Calculated properties

Formula, Space group, Case, Method, Vacuum work function [eV]
A15 HgTi3, Pm-3n, (321) face, r2SCAN, 3.7